| crystal | symmetry | case | theory | remark | result |
|---|---|---|---|---|---|
| parallel CdBr₂ homobilayer with the stacking sequence AbC BcA | - | sites lettered from the bottom, anions in capitals | r2SCAN+rVV10 | not checked against measurements | valence band maximum relative to the vacuum above (at Γ) -7.546 eV; share of the valence band maximum on layer 1 from the bottom 50 %; share of the valence band maximum on layer 2 from the bottom 50 %; conduction band minimum relative to the vacuum above (at Γ) -3.844 eV; share of the conduction band minimum on layer 1 from the bottom 50 %; share of the conduction band minimum on layer 2 from the bottom 50 % |
| a-InGaZnO₄ (6.9 OH/nm²) | - | reaction O-H* + Si2H6 → O-SiH3* + SiH4 (first ligand exchange), 1.16 nm² cell | transition-state theory on r2SCAN+rVV10 | this method missed its lab check on barriers; one patch of a glass that a learned potential made | log10 of the rate of crossing the barrier in s⁻¹ (from the gas at 1 Torr, per free site, 100 °C) -5.9; log10 of the rate of crossing the barrier in s⁻¹ (from the gas at 1 Torr, per free site, 200 °C) -4.4; log10 of the rate of crossing the barrier in s⁻¹ (from the gas at 1 Torr, per free site, 300 °C) -3.4; log10 of the rate of crossing the barrier in s⁻¹ (from the gas at 1 Torr, per free site, 400 °C) -2.7; log10 of the rate constant of crossing the barrier in s⁻¹ (from the adsorbed state, 100 °C) -1.6; log10 of the rate constant of crossing the barrier in s⁻¹ (from the adsorbed state, 200 °C) 1.3 |
| aqueous conversion of [Ti(H2PO4)(H2O)5]²⁺ (octahedral, doublet, ligand bound by 1 phosphoryl O, protonated at phosphoryl O ×2) to [Ti(H2PO4)(H2O)6]²⁺ (pentagonal bipyramidal, doublet, ligand bound by 1 phosphoryl O, protonated at phosphoryl O ×2) | - | balanced by liquid water; ligand, in any protonation state: phosphate | ωB97M-V/SMD//B3LYP-D4 with no outer waters | not checked against measurements | standard Gibbs energy change at 25 °C 18.8 kJ/mol |
| interstitial O atom close to the interface between SiO₂ and Si(001) (model no. 3) | - | 2.4 Å into the amorphous SiO2 from interface 1, bonded to 2 Si at charge 0, bonded to 2 Si at charge -2 | TASK | one site in one model; one charge is only metastable; the defect moves or rebonds away from this site; its depth differs with its charge; the same calculation in HSE06 missed its lab check | transition level above valence band of Si (0/-1) -0.04 eV |
| gaseous AlMe2(OH) | - | name: hydroxodimethylaluminium | G0W0@ωB97X-D3(BJ)//ωB97X-D3(BJ) | - | binding energy of occupied level 1 (counted from the highest, with levels of like energy grouped) 10.2 eV |
| quartz (silica) | P3₂21 | N atom occupying an O lattice site adjacent to Li at an interstitial site, charge -1, spin 1/2, about C1 symmetry | r2SCAN on HSE06 geometries | this charge is never the stable one | net spin on all the Li atoms 0.01 electrons; net spin on all the N atoms 0.00 electrons; net spin on all the O atoms 0.45 electrons; net spin on all the Si atoms 0.54 electrons |
| AlCpCl2 adsorbed on Al/Ru-terminated RuAl(110) | - | - | rev-vdW-DF2 | an adsorbate's ring lies on the surface, and has nearly left its metal | Al-Cl bond length within the adsorbate 2.21 Å |
| Al(C₂H₅)₃* → Al(C₂H₅)₂* + C₂H₅* on Cl-precovered (6.9 nm⁻²) Al/Sc-terminated Al₃Sc(111) | - | 1.16 nm² cell | optB88-vdW//rev-vdW-DF2 | the same calculation in rev-vdW-DF2 missed its lab check on clean surfaces' barriers; the layer rearranges into a higher form than its reference, and a lower one may exist; any barrier to entering the layer is left out | energy of the transition state relative to the gas-phase reactant -0.53 eV |
| F on O's site in amorphous In-Ga-Zn oxide (In:Ga:Zn = 2:1:3) | - | at an O site originally bonded to Zn at 1.88 Å, Zn at 1.92 Å, In at 2.04 Å, Fermi level at the conduction band minimum, against ½F2 and ½O2 | HSE06 (relaxed in HSE06) | a learned potential made the glass; not checked against measurements; one site in one model; includes a lasting rearrangement of the glass | formation energy (charge +1) -1.14 eV |
| net reaction Ir(CH₂CHCH₂)(CO)₃(g) + 9H₂O(g) = Ir(s) + 6CO₂(g) + (23/2)H₂(g) | - | - | rev-vdW-DF2 | this method missed its lab check, putting depositions too far uphill | electronic reaction energy 2.20 eV; reaction free energy with each gas at 1 bar (200 °C) -3.32 eV; reaction free energy with each gas at 1 bar (300 °C) -4.05 eV; reaction free energy with each gas at 1 bar (400 °C) -4.82 eV |
| Ti5Si3 | P63/mcm | C trapped at a vacancy of Ti, the lowest of the inequivalent Ti sites, C next to 5 Ti, including the vacancy's formation, C taken from diamond, removed Ti referred to the pure element | RPBE on rescaled r2SCAN geometries | not checked against measurements; a site further from the vacancy may bind it more | solution energy (without zero-point energy) 2.24 eV |
| ditantalum nitride | P3̄1m | Bᵢ diffusion, at rest B takes a site of N and pushes that atom out, in the slowest direction, along [001] | r2SCAN+rVV10 + harmonic transition-state theory on rescaled r2SCAN geometries and vibrations | not checked against measurements; the lowest interstitial has a host atom off its site, which may take a high barrier to reach; in the undisturbed crystal it would dissolve less, bind to vacancies more strongly and perhaps move faster; reaching this path from the most stable site may cost more | log10 of the diffusivity in m²/s (100 °C) -54.2; log10 of the diffusivity in m²/s (400 °C) -32.7; log10 of the diffusivity in m²/s (800 °C) -22.7; activation energy of diffusion (Arrhenius slope at 400 °C) 3.58 eV; log10 of the diffusion prefactor D0 in m²/s (400 °C) -5.8 |
| α-quartz germanium dioxide | P3₁21 | Rh atom occupying a Ge lattice site | r²SCAN | - | distance from the Rh atom to its nearest neighbour, O (charge -3) 1.93 Å; displacement of the Rh atom from the lattice site (charge -3) 0.65 Å |
| solid Ti(C16H29Si)(C7H7) (C16H29Si has SMILES Cc1c(C(C)C)c(C(C)C)c(C)[c-]1[Si](C)(C)C, C7H7 has SMILES C1=CC=C[CH-]C=C1) | - | molecular crystal, space group Cmce, 4 formula units per primitive cell, hypothetical packing copied from the Zr analogue | r2SCAN-D4//rev-vdW-DF2 | the same calculation in rev-vdW-DF2 missed its lab check on differences between like compounds | static sublimation energy (no vibrations) 115.6 kJ/mol; sublimation enthalpy at 298 K (estimated as the static energy minus 2RT) 110.6 kJ/mol; D4 dispersion part of the static sublimation energy 85.4 kJ/mol |
| GaAl3P4 | P-43m | B on P's site, an ordered alloy, in the growth that favours it most, with chemical potentials relative to the elements of -0.2 eV for B and -1.05 eV for P | r2SCAN with HSE06 band edges | not checked against measurements | formation energy with Fermi level at valence band top (charge +1) 3.28 eV; formation energy with Fermi level at valence band top (charge 0) 3.35 eV; formation energy with Fermi level at valence band top (charge -2) 5.29 eV |
| purple plague | Fm3̄m | Sᵢ diffusion, at rest S takes a site of Au and pushes that atom out, at the highest saddle for diffusion in three dimensions, S next to 2 Al and 2 Au, host Al displaced off the lattice sites | r²SCAN | rough, from a coarse k-mesh | relaxation volume 24.0 Å³ |